Relaxed structures from a DFT study of a Si vacancy near the interface of Si2N2O on Si(001)

They can include metastable forms and reference structures, such as a clean host or a free molecule. Learned potentials proposed many of the starting structures, and made any amorphous part.

A periodic cell (H8N50O25Si160, charge +4), relaxed in r2SCAN:
243
Lattice="11.5491 0 0 0 11.5491 0 -0.0578 0.2343 28.0609" pbc="T T T"
O 7.362 7.469 0.108
N 11.324 0.226 0.179
N 3.494 3.333 0.368
Si 9.489 3.915 0.698
Si 6.548 11.475 0.653
Si 1.378 0.333 0.883
Si 5.091 3.694 0.915
Si 5.899 7.619 0.851
Si 1.367 7.764 0.895
Si 9.704 0.097 0.977
Si 10.476 7.805 1.014
Si 2.067 4.03 1.123
Si 1.901 9.803 2.047
Si 5.805 1.8 2.117
Si 9.627 5.855 2.1
Si 5.963 9.635 2.1
Si 5.597 5.7 2.193
Si 9.529 2.073 2.255
Si 9.768 9.681 2.279
Si 1.679 2.097 2.419
Si 1.923 5.98 2.369
Si 3.902 9.748 3.367
Si 3.807 1.901 3.481
Si 7.643 5.801 3.454
Si 7.623 1.98 3.586
Si 11.485 5.763 3.611
Si 7.783 9.618 3.569
Si 0.114 9.755 3.633
Si 11.365 2.033 3.743
Si 3.83 5.916 3.683
Si 3.825 3.871 4.867
Si 7.678 3.917 4.91
Si 7.685 7.695 4.912
Si 11.533 7.759 4.921
Si 3.864 7.886 4.91
Si 3.833 11.581 4.878
Si 7.717 11.583 4.916
Si 11.528 0.089 5.039
Si 11.495 3.93 5.077
Si 1.966 0.058 6.326
Si 1.967 3.866 6.318
Si 5.718 3.936 6.26
Si 9.546 3.926 6.345
Si 9.602 7.75 6.29
Si 1.923 7.772 6.262
Si 5.768 7.796 6.286
Si 5.746 11.58 6.254
Si 9.587 11.591 6.348
Si 5.873 1.985 7.536
Si 1.919 5.829 7.617
Si 5.745 5.844 7.637
Si 1.95 1.963 7.699
Si 9.591 1.99 7.663
Si 9.587 5.845 7.687
Si 1.889 9.675 7.654
Si 5.772 9.703 7.666
Si 9.578 9.667 7.687
Si 0.001 1.998 9.039
Si -0.003 5.803 8.988
Si 3.819 5.806 8.98
Si 7.653 5.831 9.026
Si 3.825 9.734 8.986
Si 11.522 9.686 9.022
Si 7.653 2.001 9.061
Si 7.662 9.714 9.055
Si -0.009 7.728 10.325
Si 3.824 7.762 10.34
Si 3.796 0.131 10.359
Si 7.661 0.099 10.415
Si 7.664 3.915 10.42
Si 11.522 3.91 10.404
Si 7.651 7.763 10.358
Si 11.506 11.63 10.371
Si 3.794 4.007 10.506
Si 9.601 0.106 11.748
Si 1.886 0.211 11.712
Si 5.709 0.174 11.746
Si 5.721 7.721 11.7
Si 9.607 7.727 11.652
Si 1.91 7.766 11.682
Si 1.858 3.887 11.829
Si 5.74 3.851 11.791
Si 9.604 3.893 11.779
Si 1.917 9.753 12.93
Si 5.675 9.688 12.96
Si 9.616 9.658 12.958
Si 5.728 5.824 13.113
Si 1.929 5.892 13.114
Si 9.565 5.859 13.064
Si 9.648 1.986 13.188
Si 1.882 2.005 13.284
Si 5.71 2.006 13.276
Si 7.65 9.552 14.21
Si 3.762 9.706 14.334
Si 0.008 9.849 14.275
Si 11.491 5.991 14.388
Si 7.726 1.944 14.542
Si 3.843 5.8 14.517
Si 7.67 5.764 14.471
Si 3.78 1.998 14.727
Si 11.507 2.054 14.705
Si -0.026 8.002 15.648
Si 7.644 11.378 15.599
Si 7.573 7.746 15.727
Si 3.773 7.811 15.709
Si 7.815 3.891 15.915
Si -0.003 4.198 15.852
Si 3.801 11.446 15.902
Si 11.429 11.51 15.933
Si 3.805 4.009 16.096
Si 9.55 8.227 16.898
Si 5.831 10.689 16.913
Si 1.85 7.87 17.09
Si 5.637 8.175 17.074
Si 5.893 3.669 17.247
Si 9.363 11.126 17.181
Si 9.735 4.425 17.328
Si 1.796 4.655 17.343
Si 1.812 11.109 17.272
O 9.286 1.015 17.994
N 1.684 6.316 18.02
N 1.891 9.449 17.967
N 9.098 9.59 18.03
N 6.092 2.197 18.26
H 10.088 3.349 18.274
O 5.306 7.259 18.422
O 1.488 3.506 18.48
Si 9.774 6.583 18.471
N 1.933 0.665 18.592
N 6.312 4.697 18.623
Si 6.162 0.506 18.744
N 8.256 7.161 19.064
Si 1.727 2.212 19.424
Si 5.497 5.975 19.432
Si 8.859 1.464 19.491
Si 6.653 3.269 19.515
Si 8.294 8.849 19.482
N 11.021 7.05 19.633
N 4.86 11.208 19.591
Si 3.32 0.346 19.713
Si 1.116 6.562 19.697
Si 1.65 9.459 19.692
N 7.509 0.478 19.87
N 3.377 2.055 19.946
H 7.893 6.672 19.879
O 6.809 9.388 19.9
N 8.255 3.024 19.964
N 4.104 5.133 19.991
O 0.068 9.657 20.004
N 2.106 7.915 20.334
O 10.137 1.163 20.435
N 2.513 10.635 20.597
Si 4.12 3.409 20.664
Si 10.843 8.41 20.721
Si 5.514 10.002 20.747
O 5.714 3.118 20.843
N 1.339 5.309 20.778
O 6.28 6.475 20.823
N 0.814 2.484 20.932
N 9.221 8.786 20.938
Si 3 5.468 21.247
N 4.73 8.581 21.421
Si 7.499 0.335 21.593
Si 10.852 2.061 21.591
Si 8.445 3.272 21.689
O 10.058 3.493 21.782
Si 1.338 3.898 21.785
Si 3.081 8.128 21.811
N 3.056 3.872 21.874
N 6.029 11.133 21.977
H 7.702 4.446 22.125
Si 5.911 7.446 22.109
O -0.021 8.207 22.18
Si 2.424 10.781 22.278
N 8.719 10.975 22.336
N 8.047 1.77 22.482
N 3.05 6.579 22.518
Si 8.682 9.293 22.487
O 3.615 0.196 22.689
N 7.161 8.487 22.739
O 1.073 11.414 22.843
N 2.607 9.264 22.987
Si 5.131 0.323 23.209
N 10.758 1.42 23.216
Si 9.145 0.715 23.403
N 5.18 2.033 23.386
H 6.058 2.534 23.411
N 0.805 4.255 23.434
N 5.379 6.386 23.465
H 6.754 8.862 23.598
Si 11.103 8.079 23.744
Si 0.817 1.077 23.89
O 7.943 6.069 23.869
N 10.535 6.501 23.929
N 9.733 9.123 23.919
N 2.205 2.115 23.961
Si 3.774 5.971 23.991
Si 3.881 2.606 24.293
N 3.496 4.311 24.44
Si 11.314 5.101 24.413
Si 6.523 5.968 24.614
Si 2.206 9.369 24.643
Si 1.893 3.67 24.657
Si 9.211 5.952 24.82
N 0.883 8.23 24.844
N 5.395 11.345 24.807
N 8.527 11.564 24.905
N 9.869 4.355 25.014
H 1.813 10.712 24.95
H 5.206 10.398 25.11
O 6.544 4.465 25.229
Si 9.206 10.028 25.284
N 3.204 6.778 25.415
O 0.569 0.714 25.459
O 3.463 9.294 25.748
O 6.428 7.104 25.789
N 0.656 5.544 25.875
Si 1.506 6.99 25.866
N 4.129 2.074 25.971
Si 5.411 0.962 26.058
O 8.075 9.197 26.125
N 6.859 1.944 26.154
O 8.925 6.691 26.244
N 9.791 1.738 26.343
N 1.63 3.244 26.334
O 10.405 10.488 26.304
Si 8.258 0.978 26.353
Si 9.759 3.436 26.437
Si 10.973 0.474 26.534
Si 6.871 3.616 26.59
Si 7.701 7.703 26.599
Si 3.554 7.937 26.646
Si 2.939 2.435 27.129
Si 0.788 4.429 27.237
N 8.366 3.882 27.366
N 1.985 7.671 27.395
O 5.445 11.648 27.461
O 5.785 4.221 27.591
N 10.787 3.98 27.7
H 9.991 8.183 27.673
O 2.411 1.025 27.808
O 4.703 8.007 27.753
N 8.146 0.282 28.018

A periodic cell (H8N50O25Si160, net moment 2 μB), relaxed in r2SCAN:
243
Lattice="11.5491 0 0 0 11.5491 0 -0.0578 0.2343 28.0609" pbc="T T T"
O 7.343 7.457 0.113
N 11.314 0.206 0.181
N 3.491 3.302 0.373
Si 9.484 3.878 0.734
Si 6.527 11.458 0.681
Si 1.371 0.305 0.904
Si 5.09 3.667 0.938
Si 5.881 7.601 0.882
Si 1.352 7.728 0.93
Si 9.688 0.066 0.997
Si 10.456 7.757 1.042
Si 2.064 3.989 1.155
Si 5.799 1.777 2.124
Si 9.604 5.806 2.132
Si 5.946 9.617 2.111
Si 1.881 9.775 2.055
Si 5.571 5.674 2.206
Si 9.51 2.027 2.27
Si 9.737 9.644 2.276
Si 1.661 2.052 2.429
Si 1.914 5.937 2.391
Si 3.881 9.721 3.396
Si 3.794 1.876 3.509
Si 7.607 5.741 3.498
Si 7.605 1.946 3.614
Si 11.471 5.716 3.633
Si 7.759 9.583 3.596
Si 0.077 9.713 3.637
Si 3.818 5.876 3.723
Si 11.347 2.003 3.759
Si 3.814 3.825 4.916
Si 7.668 7.656 4.926
Si 11.516 7.72 4.928
Si 3.856 7.855 4.932
Si 7.662 11.549 4.945
Si 3.805 11.554 4.911
Si 11.493 0.042 5.035
Si 7.599 3.856 4.974
Si 11.468 3.887 5.095
Si 1.926 3.823 6.337
Si 1.909 7.731 6.276
Si 5.758 7.731 6.315
Si 9.589 7.723 6.312
Si 1.904 11.589 6.324
Si 5.716 11.563 6.308
Si 9.552 11.572 6.35
Si 5.66 3.799 6.381
Si 9.51 3.909 6.353
Si 1.931 5.783 7.634
Si 1.878 9.65 7.649
Si 9.508 1.977 7.673
Si 5.719 5.774 7.665
Si 9.573 5.816 7.704
Si 5.764 9.661 7.673
Si 9.566 9.656 7.698
Si 5.587 1.843 7.827
Si 1.901 1.92 7.753
Si 7.602 1.977 9.047
Si 11.455 2.003 8.991
Si 3.814 5.724 9.034
Si 0 5.794 8.995
Si 7.64 5.809 9.046
Si 3.816 9.572 8.952
Si 11.525 9.691 9.026
Si 7.653 9.705 9.074
Si 3.624 1.717 9.387
Si 0.035 0.113 10.35
Si 0.014 7.726 10.325
Si 3.834 7.686 10.332
Si 7.688 0.105 10.431
Si -0.016 3.899 10.408
Si 7.646 3.885 10.435
Si 7.652 7.748 10.368
Si 3.786 3.824 10.472
Si 2.133 0.366 11.453
Si 9.626 7.735 11.64
Si 9.667 0.115 11.731
Si 5.729 7.732 11.711
Si 1.936 7.813 11.685
Si 5.778 0.184 11.801
Si 5.725 3.889 11.818
Si 9.606 3.902 11.772
Si 1.877 3.97 11.844
Si 2.036 9.899 12.787
Si 9.672 9.672 12.94
Si 5.708 9.709 12.956
Si 5.755 5.833 13.127
Si 1.924 5.943 13.13
Si 9.584 5.872 13.064
Si 1.936 2.031 13.21
Si 9.68 1.992 13.179
Si 5.752 2.033 13.285
Si 7.7 9.581 14.183
Si 0.102 9.909 14.188
Si 3.796 9.741 14.311
Si 11.501 6.033 14.395
Si 7.769 1.965 14.545
Si 3.859 5.831 14.515
Si 7.69 5.799 14.476
Si 3.806 2.014 14.705
Si 0.01 2.06 14.66
Si 0.031 8.071 15.615
Si 7.676 11.392 15.589
Si 3.792 7.844 15.703
Si 7.623 7.784 15.72
Si 0.034 4.213 15.834
Si 7.85 3.915 15.914
Si 3.813 11.468 15.903
Si 11.471 11.522 15.912
Si 3.826 4.027 16.088
Si 9.599 8.278 16.872
Si 5.862 10.715 16.889
Si 1.875 7.894 17.073
Si 5.67 8.202 17.051
Si 5.918 3.688 17.227
Si 9.391 11.153 17.152
Si 9.771 4.446 17.311
Si 1.82 4.663 17.324
Si 1.844 11.127 17.253
O 9.315 1.036 17.998
N 1.704 6.328 18.019
N 1.916 9.467 17.981
N 9.135 9.624 18.041
N 6.102 2.211 18.265
H 10.101 3.397 18.299
Si 9.807 6.618 18.426
O 5.334 7.28 18.415
O 1.509 3.526 18.49
N 1.943 0.677 18.603
N 6.325 4.711 18.627
Si 6.17 0.511 18.723
N 8.288 7.186 19.042
Si 1.74 2.223 19.418
Si 5.514 5.995 19.418
Si 8.867 1.473 19.485
Si 6.658 3.281 19.509
Si 8.32 8.872 19.461
N 11.039 7.066 19.629
N 4.871 11.225 19.601
Si 3.329 0.357 19.712
Si 1.132 6.572 19.676
Si 1.668 9.471 19.687
N 7.517 0.487 19.869
H 7.937 6.687 19.855
O 6.831 9.396 19.92
N 3.385 2.066 19.963
N 8.257 3.028 19.973
N 4.12 5.154 19.999
O 0.091 9.67 20.041
N 2.121 7.925 20.34
O 10.136 1.175 20.448
N 2.531 10.643 20.609
Si 4.13 3.427 20.664
Si 10.857 8.41 20.72
Si 5.525 10.017 20.742
O 5.722 3.136 20.847
N 1.347 5.327 20.779
O 6.293 6.491 20.82
N 0.817 2.5 20.936
N 9.236 8.793 20.934
Si 3.006 5.485 21.243
N 4.74 8.595 21.432
Si 7.507 0.341 21.588
Si 10.858 2.072 21.597
Si 8.444 3.27 21.691
O 10.056 3.499 21.797
Si 1.346 3.914 21.784
Si 3.087 8.137 21.811
N 3.064 3.89 21.875
N 6.039 11.14 21.984
H 7.701 4.441 22.136
Si 5.92 7.453 22.107
O -0.022 8.182 22.187
Si 2.428 10.784 22.284
N 8.725 10.979 22.336
N 8.046 1.772 22.492
N 3.057 6.589 22.522
Si 8.693 9.295 22.478
N 7.178 8.476 22.748
O 3.62 11.738 22.719
O 1.079 11.422 22.85
N 2.601 9.264 22.994
Si 5.141 0.324 23.218
N 10.758 1.423 23.22
Si 9.142 0.714 23.413
N 5.174 2.036 23.393
H 6.051 2.538 23.432
N 0.81 4.264 23.438
N 5.383 6.383 23.466
H 6.801 8.808 23.637
Si 11.098 8.064 23.749
Si 0.813 1.081 23.901
O 7.941 6.051 23.874
N 10.526 6.489 23.947
N 9.737 9.121 23.915
N 2.199 2.122 23.965
Si 3.774 5.973 23.996
Si 3.873 2.6 24.309
N 3.496 4.311 24.448
Si 11.312 5.09 24.429
Si 6.521 5.958 24.62
Si 1.889 3.676 24.676
Si 2.194 9.353 24.651
Si 9.204 5.931 24.833
N 0.88 8.206 24.848
N 5.403 11.343 24.814
N 8.519 11.556 24.907
N 9.867 4.34 25.023
H 1.777 10.688 24.958
H 5.218 10.394 25.112
O 6.539 4.459 25.24
Si 9.205 10.023 25.284
N 3.203 6.778 25.418
O 0.56 0.709 25.463
O 6.427 7.104 25.783
O 3.446 9.288 25.758
N 0.663 5.519 25.883
Si 1.504 6.971 25.883
N 4.118 2.057 25.977
Si 5.408 0.954 26.076
O 8.079 9.176 26.116
N 6.852 1.936 26.152
N 9.783 1.724 26.335
N 1.627 3.23 26.342
O 8.908 6.669 26.253
O 10.411 10.476 26.288
Si 8.248 0.964 26.376
Si 9.752 3.42 26.454
Si 10.97 0.464 26.553
Si 6.864 3.604 26.609
Si 7.693 7.692 26.616
Si 3.539 7.931 26.667
Si 2.929 2.411 27.153
Si 0.788 4.404 27.269
N 8.359 3.866 27.374
N 1.974 7.651 27.407
O 5.437 11.632 27.463
O 5.771 4.207 27.596
N 10.777 3.967 27.707
H 9.993 8.124 27.69
O 2.389 0.991 27.795
O 4.702 7.996 27.752
N 8.13 0.263 28.011

A periodic cell (H8N50O25Si160, charge -1, net moment 1 μB), relaxed in r2SCAN:
243
Lattice="11.5491 0 0 0 11.5491 0 -0.0578 0.2343 28.0609" pbc="T T T"
O 7.341 7.452 0.108
N 11.327 0.199 0.178
N 3.502 3.294 0.371
Si 9.501 3.868 0.745
Si 6.535 11.456 0.687
Si 1.385 0.296 0.905
Si 5.1 3.659 0.946
Si 5.881 7.596 0.885
Si 1.37 7.72 0.936
Si 9.702 0.056 1.001
Si 10.478 7.741 1.053
Si 2.076 3.978 1.16
Si 5.813 1.771 2.132
Si 5.959 9.61 2.115
Si 1.9 9.767 2.06
Si 5.582 5.666 2.215
Si 9.634 5.789 2.151
Si 9.53 2.015 2.278
Si 9.758 9.632 2.281
Si 1.679 2.04 2.434
Si 1.938 5.927 2.396
Si 3.898 9.714 3.41
Si 3.809 1.865 3.525
Si 7.628 5.73 3.498
Si 7.624 1.937 3.619
Si 7.778 9.572 3.597
Si 0.1 9.703 3.648
Si 11.509 5.691 3.656
Si 3.832 5.856 3.742
Si 11.37 1.99 3.77
Si 3.838 3.805 4.945
Si 7.682 7.643 4.928
Si -0.01 7.705 4.937
Si 3.869 7.842 4.942
Si 3.831 11.545 4.932
Si 7.684 11.535 4.946
Si 7.627 3.851 4.975
Si 11.527 3.858 5.128
Si 11.53 11.581 5.052
Si 9.546 3.903 6.346
Si 1.926 7.707 6.297
Si 5.772 7.716 6.322
Si 9.605 7.714 6.312
Si 5.751 11.574 6.319
Si 9.579 11.568 6.349
Si 1.979 3.74 6.411
Si 5.702 3.772 6.389
Si 1.937 11.586 6.36
Si 1.948 5.745 7.643
Si 9.572 1.979 7.668
Si 5.727 5.753 7.667
Si 9.587 5.808 7.704
Si 1.886 9.636 7.664
Si 9.578 9.649 7.695
Si 5.78 9.655 7.666
Si 2.044 1.84 7.894
Si 5.619 1.844 7.853
Si 3.836 9.537 8.948
Si 7.659 1.98 9.016
Si 11.511 1.981 8.995
Si 3.822 5.653 9.048
Si 0.01 5.78 9
Si 7.649 5.807 9.044
Si 11.524 9.689 9.038
Si 7.665 9.713 9.069
Si 3.796 1.47 9.672
Si 3.827 7.643 10.322
Si 0.008 7.718 10.325
Si 7.668 0.121 10.422
Si 11.521 0.106 10.379
Si -0.006 3.883 10.41
Si 7.653 3.88 10.425
Si 7.645 7.754 10.359
Si 3.802 3.74 10.494
Si 5.58 0.317 11.497
Si 2.047 0.381 11.463
Si 9.615 7.739 11.637
Si 9.613 0.11 11.731
Si 1.929 7.819 11.683
Si 5.713 7.773 11.699
Si 5.732 3.923 11.821
Si 9.608 3.899 11.767
Si 1.879 3.949 11.852
Si 5.634 9.839 12.812
Si 1.978 9.919 12.781
Si 9.63 9.674 12.942
Si 1.915 5.94 13.117
Si 5.75 5.872 13.116
Si 9.575 5.873 13.056
Si 1.871 2.018 13.228
Si 5.719 2.021 13.214
Si 9.653 1.991 13.178
Si 7.61 9.628 14.105
Si 0.065 9.901 14.189
Si 3.775 9.77 14.26
Si 11.49 6.034 14.389
Si 7.721 1.966 14.509
Si 3.85 5.844 14.502
Si 7.676 5.82 14.466
Si 3.784 2.018 14.667
Si -0.031 2.068 14.679
Si 0.001 8.072 15.614
Si 7.652 11.399 15.566
Si 7.579 7.83 15.668
Si 3.775 7.871 15.668
Si 0.004 4.217 15.835
Si 7.817 3.92 15.886
Si 3.794 11.48 15.877
Si 11.445 11.521 15.911
Si 3.81 4.029 16.064
Si 9.555 8.29 16.847
Si 5.84 10.727 16.871
Si 5.643 8.216 17.029
Si 1.859 7.904 17.054
Si 9.369 11.154 17.136
Si 5.897 3.694 17.212
Si 1.829 11.133 17.238
Si 9.737 4.455 17.298
Si 1.806 4.667 17.305
O 9.287 1.04 17.985
N 1.7 6.334 18.006
N 1.906 9.474 17.974
N 9.109 9.631 18.035
N 6.087 2.218 18.259
H 10.067 3.411 18.293
Si 9.777 6.626 18.402
O 5.315 7.288 18.398
O 1.504 3.534 18.484
N 1.933 0.681 18.596
N 6.309 4.717 18.617
Si 6.156 0.516 18.709
N 8.266 7.192 19.041
Si 1.73 2.228 19.405
Si 5.497 6.004 19.4
Si 8.85 1.478 19.472
Si 6.642 3.289 19.498
Si 8.305 8.879 19.451
N 11.025 7.075 19.602
N 4.86 11.232 19.598
Si 3.317 0.362 19.701
Si 1.119 6.577 19.656
Si 1.66 9.475 19.676
N 7.502 0.491 19.864
H 7.925 6.694 19.858
O 6.818 9.4 19.924
N 3.373 2.07 19.96
N 8.239 3.032 19.968
N 4.104 5.162 19.986
O 0.085 9.676 20.042
N 2.111 7.928 20.331
O 10.122 1.183 20.437
N 2.524 10.648 20.603
Si 4.116 3.435 20.652
Si 10.846 8.41 20.705
Si 5.512 10.024 20.736
O 5.709 3.148 20.84
N 1.329 5.337 20.771
O 6.272 6.497 20.809
N 0.805 2.506 20.927
N 9.227 8.8 20.924
Si 2.991 5.492 21.23
N 4.729 8.602 21.43
Si 7.498 0.343 21.58
Si 10.847 2.076 21.586
Si 8.43 3.272 21.683
O 10.042 3.503 21.792
Si 1.333 3.921 21.774
Si 3.076 8.139 21.802
N 3.05 3.898 21.864
N 6.031 11.142 21.981
H 7.69 4.442 22.133
Si 5.91 7.457 22.097
O -0.037 8.169 22.175
Si 2.42 10.784 22.278
N 8.716 10.982 22.331
N 8.037 1.774 22.488
N 3.053 6.592 22.514
Si 8.687 9.296 22.469
N 7.176 8.469 22.744
O 3.614 11.726 22.734
O 1.073 11.427 22.843
N 2.583 9.262 22.985
Si 5.138 0.322 23.218
N 10.751 1.426 23.211
Si 9.135 0.716 23.408
N 5.168 2.034 23.385
H 6.044 2.536 23.417
N 0.805 4.265 23.433
N 5.381 6.383 23.459
H 6.816 8.775 23.649
Si 11.092 8.059 23.74
Si 0.808 1.086 23.893
O 7.94 6.045 23.87
N 10.522 6.486 23.948
N 9.733 9.121 23.906
N 2.196 2.125 23.96
Si 3.771 5.973 23.986
Si 3.871 2.599 24.306
N 3.495 4.311 24.44
Si 11.31 5.088 24.43
Si 6.518 5.96 24.616
Si 2.188 9.349 24.644
Si 1.887 3.679 24.673
Si 9.2 5.925 24.833
N 0.876 8.198 24.84
N 5.412 11.346 24.814
N 8.522 11.558 24.906
N 9.867 4.336 25.026
H 1.764 10.681 24.956
H 5.234 10.396 25.113
O 6.542 4.465 25.249
Si 9.208 10.024 25.278
N 3.203 6.777 25.409
O 0.558 0.711 25.454
O 3.444 9.286 25.748
O 6.428 7.116 25.77
N 0.669 5.512 25.878
Si 1.505 6.968 25.879
N 4.123 2.056 25.971
Si 5.416 0.957 26.077
O 8.087 9.175 26.115
N 6.861 1.939 26.151
N 9.79 1.722 26.336
N 1.635 3.228 26.34
O 8.903 6.664 26.25
O 10.417 10.474 26.279
Si 8.255 0.963 26.38
Si 9.758 3.418 26.459
Si 10.977 0.462 26.553
Si 6.873 3.606 26.616
Si 7.693 7.693 26.613
Si 3.541 7.929 26.661
Si 2.937 2.408 27.152
Si 0.798 4.4 27.272
N 8.368 3.863 27.382
N 1.978 7.648 27.402
O 5.447 11.635 27.463
O 5.777 4.204 27.601
N 10.787 3.963 27.707
O 4.705 7.993 27.746
H 10.011 8.096 27.7
O 2.397 0.985 27.787
N 8.14 0.26 28.013

A periodic cell (H8N50O25Si160, charge +1, net moment 1 μB), relaxed in r2SCAN:
243
Lattice="11.5491 0 0 0 11.5491 0 -0.0578 0.2343 28.0609" pbc="T T T"
O 7.361 7.458 0.11
N 11.342 0.219 0.174
N 3.515 3.317 0.369
Si 9.513 3.897 0.73
Si 6.555 11.474 0.675
Si 1.397 0.322 0.894
Si 5.114 3.685 0.93
Si 5.899 7.613 0.872
Si 1.392 7.749 0.922
Si 9.721 0.085 0.992
Si 10.511 7.777 1.035
Si 2.089 4.009 1.144
Si 1.923 9.796 2.045
Si 5.835 1.796 2.112
Si 9.669 5.831 2.13
Si 5.983 9.63 2.1
Si 5.605 5.688 2.203
Si 9.557 2.05 2.266
Si 9.791 9.664 2.27
Si 1.695 2.071 2.419
Si 1.953 5.96 2.379
Si 3.92 9.738 3.384
Si 3.829 1.895 3.493
Si 7.67 5.798 3.458
Si 7.648 1.978 3.595
Si 7.812 9.6 3.568
Si 0.134 9.735 3.641
Si 11.537 5.721 3.654
Si 3.846 5.891 3.715
Si 11.395 2.024 3.765
Si 3.864 3.841 4.902
Si 7.715 3.922 4.905
Si 0 7.739 4.924
Si 7.695 7.692 4.918
Si 3.878 7.873 4.917
Si 3.854 11.575 4.893
Si 7.735 11.568 4.902
Si 0.008 0.074 5.048
Si 0.029 3.878 5.14
Si 5.791 11.596 6.242
Si 5.779 3.923 6.256
Si 9.589 3.92 6.346
Si 1.936 7.735 6.267
Si 9.615 7.739 6.299
Si 5.775 7.796 6.301
Si 1.983 11.594 6.347
Si 9.605 11.584 6.34
Si 2.055 3.755 6.43
Si 5.854 1.989 7.561
Si 1.942 5.784 7.623
Si 5.757 5.835 7.636
Si 1.882 9.646 7.643
Si 9.629 1.985 7.665
Si 9.6 5.832 7.689
Si 5.757 9.727 7.657
Si 9.573 9.665 7.684
Si 2.133 1.825 7.925
Si 0.033 1.968 9.019
Si 7.689 2.005 9.006
Si 0.014 5.791 8.991
Si 3.832 5.844 8.995
Si 7.661 5.842 9.026
Si 7.649 9.729 9.045
Si 11.519 9.684 9.021
Si 3.803 9.791 8.983
Si 3.638 0.372 10.123
Si -0.01 7.72 10.319
Si 3.814 7.822 10.339
Si 7.641 7.778 10.35
Si 7.613 0.131 10.392
Si 7.672 3.909 10.394
Si 11.524 3.888 10.393
Si 11.459 11.628 10.381
Si 3.789 4.105 10.576
Si 5.588 0.239 11.614
Si 9.601 7.737 11.635
Si 9.55 0.108 11.736
Si 1.865 0.21 11.68
Si 1.902 7.783 11.686
Si 5.712 7.765 11.691
Si 1.836 3.899 11.849
Si 5.758 3.872 11.789
Si 9.601 3.894 11.768
Si 9.592 9.663 12.945
Si 1.891 9.781 12.926
Si 5.622 9.769 12.897
Si 9.557 5.868 13.049
Si 1.911 5.912 13.123
Si 5.711 5.859 13.099
Si 5.679 2.01 13.24
Si 9.628 1.985 13.179
Si 1.858 1.995 13.276
Si 7.607 9.598 14.153
Si 3.75 9.727 14.315
Si -0.021 9.855 14.261
Si 11.466 6.008 14.389
Si 7.7 1.948 14.515
Si 3.835 5.811 14.513
Si 7.657 5.79 14.452
Si 3.763 2 14.71
Si 11.485 2.051 14.697
Si 7.632 11.385 15.588
Si 3.755 7.83 15.701
Si 7.548 7.79 15.687
Si 11.51 8.022 15.651
Si -0.014 4.203 15.844
Si 7.789 3.904 15.889
Si 3.777 11.454 15.907
Si 11.42 11.507 15.941
Si 3.792 4.014 16.09
Si 9.523 8.245 16.879
Si 5.824 10.708 16.898
Si 1.834 7.882 17.077
Si 5.623 8.194 17.055
Si 5.882 3.68 17.233
Si 9.348 11.136 17.16
Si 9.714 4.438 17.302
Si 1.782 4.656 17.326
Si 1.809 11.116 17.26
O 9.271 1.023 17.993
N 1.676 6.318 18.018
N 1.89 9.456 17.975
N 9.083 9.603 18.034
N 6.081 2.206 18.261
H 10.046 3.368 18.264
Si 9.755 6.6 18.443
O 5.303 7.273 18.414
O 1.477 3.515 18.483
N 1.918 0.67 18.6
N 6.302 4.706 18.62
Si 6.148 0.508 18.732
N 8.246 7.17 19.068
Si 1.716 2.216 19.418
Si 5.489 5.988 19.419
Si 8.845 1.469 19.485
Si 6.639 3.277 19.507
Si 8.287 8.861 19.472
N 11.009 7.057 19.621
N 4.849 11.222 19.604
Si 3.307 0.352 19.71
Si 1.105 6.564 19.68
Si 1.645 9.462 19.686
N 7.495 0.484 19.872
H 7.899 6.683 19.89
O 6.803 9.394 19.916
N 3.365 2.062 19.951
N 8.239 3.027 19.968
N 4.095 5.146 19.988
O 0.066 9.661 20.023
N 2.098 7.917 20.335
O 10.122 1.175 20.436
N 2.509 10.637 20.602
Si 4.109 3.42 20.658
Si 10.835 8.407 20.715
Si 5.504 10.015 20.748
O 5.702 3.132 20.841
N 1.326 5.321 20.78
O 6.265 6.483 20.82
N 0.802 2.494 20.934
N 9.215 8.793 20.934
Si 2.988 5.479 21.24
N 4.723 8.592 21.429
Si 7.494 0.338 21.592
Si 10.842 2.069 21.592
Si 8.43 3.271 21.689
O 10.042 3.499 21.788
Si 1.331 3.907 21.786
Si 3.071 8.132 21.808
N 3.048 3.883 21.87
N 6.027 11.135 21.985
H 7.687 4.442 22.132
Si 5.905 7.453 22.107
O -0.035 8.189 22.179
Si 2.417 10.78 22.28
N 8.715 10.979 22.338
N 8.038 1.772 22.488
N 3.051 6.583 22.517
Si 8.681 9.295 22.484
N 7.163 8.48 22.743
O 3.613 11.731 22.712
O 1.07 11.424 22.843
N 2.588 9.261 22.987
Si 5.132 0.323 23.217
N 10.751 1.424 23.215
Si 9.137 0.717 23.412
N 5.171 2.035 23.38
H 6.051 2.532 23.418
N 0.804 4.258 23.439
N 5.382 6.385 23.465
H 6.781 8.815 23.629
Si 11.098 8.071 23.746
Si 0.813 1.085 23.892
O 7.947 6.064 23.867
N 10.533 6.494 23.941
N 9.732 9.123 23.916
N 2.203 2.122 23.961
Si 3.775 5.972 23.991
Si 3.878 2.604 24.302
N 3.498 4.312 24.438
Si 11.316 5.097 24.429
Si 6.527 5.969 24.616
Si 2.198 9.36 24.647
Si 1.893 3.675 24.67
Si 9.209 5.94 24.827
N 0.881 8.215 24.846
N 5.407 11.353 24.814
N 8.525 11.565 24.911
N 9.871 4.349 25.024
H 1.79 10.697 24.953
H 5.233 10.404 25.117
O 6.558 4.47 25.238
Si 9.211 10.031 25.286
N 3.21 6.782 25.411
O 0.57 0.715 25.455
O 3.46 9.292 25.744
O 6.434 7.117 25.777
N 0.673 5.529 25.878
Si 1.513 6.982 25.877
N 4.136 2.072 25.971
Si 5.425 0.967 26.072
O 8.088 9.189 26.126
N 6.87 1.95 26.153
O 8.918 6.68 26.247
N 9.801 1.735 26.335
N 1.643 3.238 26.341
O 10.42 10.485 26.288
Si 8.266 0.977 26.376
Si 10.985 0.472 26.547
Si 9.768 3.43 26.454
Si 6.884 3.619 26.608
Si 7.703 7.7 26.61
Si 3.557 7.937 26.654
Si 2.951 2.426 27.146
Si 0.806 4.417 27.261
N 8.378 3.876 27.382
N 1.995 7.664 27.399
O 5.461 11.647 27.462
O 5.791 4.231 27.591
N 10.799 3.977 27.703
O 4.717 8.007 27.746
H 10.034 8.125 27.686
O 2.419 1.005 27.791
N 8.157 0.281 28.017
